First-principles data

## cubic BN in F-43m, C_B, total magnetic moment 1 μB for q = 0 and 0 μB for q = -1
DFT-r2SCAN results
remark: one charge is never the lowest (negative U); this method missed its lab check
transition level above valence band (0/-1): 4.53 eV
transition level below conduction band (0/-1): 0.47 eV

## zincblende GaP in F-43m, V_P–Cd_Ga pair, ground-state structure at each charge state q
DFT-r2SCAN results
remark: not checked against measurements
transition level above valence band (0/-1): 1.22 eV
pressure coefficient of the transition level's height above the valence band (0/-1): -14 meV/GPa
pressure coefficient of the transition level's depth below the conduction band (0/-1): -5 meV/GPa